DFT results

## orthorhombic Li2B2S5 (#63), Ge substituting for B (Ge_{B}), 1 of 8 replaced
r2SCAN results
total magnetic moment per cell: 1 Bohr magnetons
maximum atom-resolved spin moment: 0.203 Bohr magnetons